Calculated properties

According to DFT-r2SCAN, Hf$_2$Co$_5$B$_4$ in Fmmm, no. 69 has a size of the B NMR quadrupolar coupling C$_Q$ of 1.04 MHz and a B NQR frequency ν$_{NQR}$ (highest line) of 0.574 MHz.
According to DFT-r2SCAN, Ti6PdBi2 in P-62m has a size of the Bi NMR quadrupolar coupling C$_Q$ of 152 MHz and a Bi NQR frequency ν$_{NQR}$ (highest line) of 25.3 MHz.
At the r²SCAN+rVV10 level, ordered Cs$_{0.5}$K$_{0.5}$Li$_2$Sb in Pmm2, no. 25 shows a size of the K NMR quadrupolar coupling C$_Q$ of 1.33 MHz and a K NQR frequency ν$_{NQR}$ (highest line) of 0.682 MHz.
At the r²SCAN+rVV10 level, KInZrBr6 in P-31c shows a size of the In NMR quadrupolar coupling C$_Q$ of 40.9 MHz, an In NQR frequency ν$_{NQR}$ (highest line) of 6.82 MHz, a principal component of the electric field gradient at the zirconium site of 0.32 ×10²¹ V/m², a Zr quadrupolar asymmetry parameter η$_Q$ of 0.00, a size of the Zr NMR quadrupolar coupling C$_Q$ of 1.36 MHz and a Zr NQR frequency ν$_{NQR}$ (highest line) of 0.407 MHz.
According to DFT-r2SCAN, Zr$_4$TaAl$_3$ in I4/mcm, no. 140 has a size of the Ta NMR quadrupolar coupling C$_Q$ of 1099 MHz and a Ta NQR frequency ν$_{NQR}$ (highest line) of 235 MHz.
According to DFT-r2SCAN, La$_2$PdScO$_6$ in C2/m, no. 12 has a size of the Sc NMR quadrupolar coupling C$_Q$ of 8.90 MHz and a Sc NQR frequency ν$_{NQR}$ (highest line) of 1.73 MHz.
According to DFT-r2SCAN, AgP$_2$HS$_6$ in C2/c, no. 15 has a size of the H NMR quadrupolar coupling C$_Q$ of 0.017 MHz and a H NQR frequency ν$_{NQR}$ (highest line) of 0.015 MHz.
According to DFT-r2SCAN, TaNb$_2$Ga in P4/mmm, no. 123 has a size of the Nb NMR quadrupolar coupling C$_Q$ of 18.6 MHz, a Nb NQR frequency ν$_{NQR}$ (highest line) of 3.11 MHz, a principal component of the electric field gradient at the gallium site of -2.52 ×10²¹ V/m², a Ga quadrupolar asymmetry parameter η$_Q$ of 0.00, a size of the Ga NMR quadrupolar coupling C$_Q$ of 10.4 MHz and a Ga NQR frequency ν$_{NQR}$ (highest line) of 5.22 MHz.